Computed values

1. intermediate 1 in the scission of the Si-Ge bond of SiGe (cluster model SiH2(OH)-Ge(GeH3)3) by the HF2⁻ anion in an aqueous medium, 3 further explicit waters, etchant at 1 mol/L, associative path; at this point: adduct: B3LYP-D4/C-PCM Si–Ge distance to the leaving group 2.417 Å, length of the new Si-F bond 1.829 Å, ∠(new bond, bond to LG) 89 degrees
2. second transition state of water attack on the SiGe model cluster SiH2F-GeH3 in aqueous solution (Si–Ge cleavage pathway), 3 further explicit waters, in pure water, associative path; at this point: Si-Ge breaks: B3LYP-D4/C-PCM Si–Ge distance to the leaving group 3.394 Å, abs(ν_imag) 57 cm-1
3. the third transition state in the aqueous cleavage of the Si-Ge bond of Si(GeH3)(OH)2-GeH3 (a cluster model of SiGe) by F⁻ with NH4⁺, 3 further explicit waters, etchant at 1 mol/L, its parts already together, associative path; at this point: H transfer: B3LYP-D4/C-PCM Si–Ge distance to the leaving group 4.069 Å, abs(ν_imag) 1302 cm-1
4. the second intermediate in the aqueous cleavage of the Si-Ge bond of SiH(GeH3)(OH)-GeH3 (a cluster model of SiGe) by F⁻, 3 further explicit waters, etchant at 1 mol/L, associative path; at this point: with the bond broken and a new group on the center: B3LYP-D4/C-PCM Si–Ge distance to the leaving group 4.191 Å, length of the new Si-F bond 1.639 Å, ∠(new bond, bond to LG) 154 degrees